Calculated properties

When a neutral indium self-interstitial (In_i) in In3NiPt2La3 (space group P31m, trigonal) (27-atom cell) is calculated with PBEsol (remark: doubtful: the average over energy may be far from the value at the Fermi level itself, and can even change the other way), the mean density of states in a window of roughly ±0.4 eV centred on E_F is 0.570 states/eV per atom. When a titanium dopant on a scandium site (Ti_Sc) in Pt2Hf2Sc (space group P4/mbm, tetragonal) (1 in 6) is calculated with HISS, the mean density of states in a window of roughly ±0.4 eV centred on E_F is 0.546 states/eV per atom. When the (110) facet of NbTaTi2C4 (space group P4mm, tetragonal) (4.4 Å film) is calculated with r2SCAN+SOC, the work function is 3.44 eV. We ran TM on BiK4Sb3S4Se4 (space group Cm, monoclinic) (remark: doubtful: it includes the strain energy of another functional's geometry) and found that its enthalpy of mixing ΔH_mix from the Cm end members KBiSSe and KSbSSe is 2.286 meV per atom. When W substituting for Zr in Sr2ZrAlO6 (space group Fm-3m) (1 in 4) is calculated with HSE06, the energy of substitution is -2.30 eV. We ran HSE06 on CdAg2GeSe2Te2 (space group P1, triclinic) and found that its a-axis length is 6.114 Å, its cell parameter along the b axis is 6.132 Å, its c-axis length is 7.575 Å, its ρ_calc is 5.748 g/cc, its average nearest-neighbor distance is 2.551 Å and its mean nearest-neighbour (NN) distance of silver for a coordination number of 4 is 2.721 Å. We ran HSE06 on the (010) facet of Pt2TiZrSi2 (space group Pmc2_1, orthorhombic) (7.4 Å film) (remark: doubtful: it includes the strain energy of another functional's geometry) and found that its γ_surf is 2.50 J/m². We ran rVV10 on a sheet of CrMn3Te8 (space group R-3m) (1 layer) and found that its calculated band gap E_g is 0.00 eV. When the (11-20) surface of SrNiH6 (space group R-3m) (9.3 Å film) is calculated with HSEsol+SOC (remark: doubtful: it includes the strain energy of another functional's geometry), the γ_surf is 0.62 J/m². We ran r2SCAN on a neutral C vacancy (next to 6 Nb) in TaNbC2 (space group R-3m) (32-atom cell) and found that its mean density of states in a window of roughly ±0.4 eV centred on E_F is 0.339 states/eV per atom. We ran PBEsol on the (010) facet of Mo3Ti4 (space group Cm, monoclinic) (6.3 Å film) and found that its mean density of states in a window of roughly ±0.2 eV centred on E_F is 1.522 states/eV per atom. When a neutral missing yttrium atom (v_Y) in Al2GaPt4Y (space group R-3m, rhombohedral) (32-atom cell) is calculated with r2SCAN+D3(BJ)-ATM, the mean density of states in a window of roughly ±0.4 eV centred on E_F is 0.314 states/eV per atom. When Mn3Cr2V (space group P4/mmm, tetragonal) is calculated with HSE06, the mean density of states in a window of roughly ±0.2 eV centred on E_F is 0.875 states/eV per atom. We ran LDA on the (100) facet of Ca2CdAsBi (space group Cmc2_1, orthorhombic) (8.9 Å film) and found that its ionization potential (IP) is 3.90 eV. When a neutral missing silver atom (v_Ag) (site 1 of 3) in Zn6Ag6Sr (space group C2/m, monoclinic) (26-atom cell) is calculated with r2SCAN, the average displacement of first-nearest-neighbor atoms away from the defect site is -0.025 Å and the maximum change in position of a host atom is 0.219 Å. We ran PBEsol on the (110) surface of RuPt5 (space group P4/mmm) (3.9 Å film) and found that its work function is 5.76 eV. We ran AM05 on B5N4As (space group Imm2, orthorhombic) and found that its mean density of states in a window of roughly ±0.4 eV centred on E_F is 0.036 states/eV per atom. We ran PET-OMat-S (machine-learned potential) on the (10-10) facet of Au4Y2Mg3 (space group P-3m1, trigonal) (8.2 Å film) and found that its γ_surf is 0.95 J/m². When Ti4C2PSe (space group P-6m2, hexagonal) is calculated with N12, the mean density of states in a window of roughly ±0.4 eV centred on E_F is 0.419 states/eV per atom. We ran LDA on a gold dopant on an iron site (Au_Fe) in Rh2FeSe4 (space group P-1, triclinic) (1 in 4) (remark: doubtful: the moment doesn't fit the electron count, so bands are partly filled on this k-mesh) and found that its total spin magnetic moment of the cell is 3.177 μB and its maximum spin magnetic moment on a single atom is 3.018 μB. We ran LDA on a hafnium dopant on a titanium site (Hf_Ti) (site 1 of 2) in TiGeO4 (space group Pmmm, orthorhombic) (1 in 8) (remark: doubtful: it includes the strain energy of another functional's geometry) and found that its energy of substitution is -0.81 eV. We ran optB88-vdW on a manganese dopant on a copper site (Mn_Cu) (site 2 of 2) in Cu6Mg6Ca (space group C2/m, monoclinic) (1 in 12) (remark: doubtful: it includes the strain energy of another functional's geometry) and found that its energy of substitution is 0.87 eV. When Mg substituting for In (site 2 of 2) in In3Ga2AlAs6 (space group P2) (1 in 6) is calculated with r2SCAN+rVV10+SOC (remark: doubtful: it includes the strain energy of another functional's geometry), the energy of substitution is 0.17 eV. When the (100) facet of AuAsTe (space group C2/m, monoclinic) (11.8 Å film) is calculated with PBEsol, the work function is 4.61 eV. When a neutral oxygen self-interstitial (O_i) in GaNaGeO4 (space group I-4, tetragonal) (35-atom cell, from the pure elements) is calculated with r2SCAN, the formation energy E_f is 1.61 eV. We ran HSE06 on the (11-20) facet of In2Mg7 (space group P-31m, trigonal) (8.3 Å film) and found that its calculated band gap E_g is 0.00 eV. We ran BEEF-vdW on CuAgIn2Sb2S8 (space group Imm2) and found that its volume per atom is 23.2 Å3/atom. We ran HSE06 on the (010) facet of In5Hf6Sb (space group Cmmm, orthorhombic) (6.6 Å film) and found that its work function is 4.05 eV. We ran LDA on the (110) facet of SnIn2Se (space group I-42d, tetragonal) (9.0 Å film) and found that its EA is 4.17 eV. We ran HSE06 on a neutral missing zinc atom (v_Zn) in Ga2Zn2CaBa (space group P-3m1, trigonal) (24-atom cell) and found that its mean density of states in a window of roughly ±0.4 eV centred on E_F is 0.429 states/eV per atom. When an arsenic dopant on a silicon site (As_Si) in SiCl2 (space group Pnma, orthorhombic) (1 in 8) is calculated with HSE06+D3(BJ) (remark: doubtful), the calculated maximum gap around the Fermi energy is 1.702 eV, the total spin magnetic moment of the cell is 0.000 μB and the maximum spin magnetic moment on a single atom is 0.000 μB. We ran LDA on the (001) facet of InKGe2O6 (space group C2/c, monoclinic) (8.2 Å film) (remark: doubtful: it includes the strain energy of another functional's geometry) and found that its γ_surf is 1.33 J/m².